First-principles data

formula, case, method, remark, result
the reaction (CH3)2NNH2* → CH3N(CH2)NH2* + H* on Mo(110) precovered with 10.7 O per nm², 1.12 nm² cell, harmonic transition-state theory on rev-vdW-DF2, "this method missed its lab check on clean surfaces' barriers; the layer rearranges into a higher form than its reference, and a lower one may exist; the layer has a lower arrangement that the search missed; the barrier may be too high, as the path starts above the reactants' lowest state; may be too fast, as any rise to the separated fragments isn't counted", log10 of the forward rate constant in s⁻¹ (200 °C) -2.7; log10 of the forward rate constant in s⁻¹ (300 °C) 0.0; log10 of the forward rate constant in s⁻¹ (400 °C) 1.9
"ZrO2(-111) (monoclinic, clean surface)", "surface Zr atom (bonded to 6 O, and to O of the adsorbate; 1.3 Å below the adsorbate-free surface's top heavy atom) beside intact adsorbed EtCOOH, adsorbate coverage of 0.75 per nm²", HSE06 ΔSCF on r²SCAN+rVV10 geometries, "its lab check passed, but had no case like this; its calibration, in a metal, may not carry over; at best metastable, as a reacted form is lower; a bond of the surface opens; less sure for a transition metal in a compound", "core-level Zr 3d5/2 binding energy (from the vacuum level of the adsorbate-free surface, calibrated to one measured line) 186.87 eV"
Ga-Zn-O in the amorphous phase (Ga:Zn at. ratio 1:1), "O atom (bonded to 2 Ga and 1 Zn at 1.84 to 1.95 Å), quenched, defect-free, sample ID 4", r²SCAN, such values missed their lab check; a learned potential made the glass, quadrupole coupling C_Q of ¹⁷O 4.62 MHz; field-gradient asymmetry η 0.39
amorphous 2:1:3 indium-gallium-zinc oxide, "In atom (bonded to 6 O; 3.99 Å from the defect) at an O vacancy (charge 0; the missing O was bonded to 1 In and 3 Zn; nearest metals In at 1.4 Å, Zn at 1.9 Å, Zn at 2.0 Å, Zn at 2.2 Å and Zn at 3.2 Å)", r²SCAN, not checked against measurements; a learned potential made the glass; with the core hole its sign may differ, initial-state In 1s binding-energy shift (relative to its element's mean in the defect-free film) -0.30 eV; initial-state In 1s binding-energy shift (relative to the same atom without the defect) -0.12 eV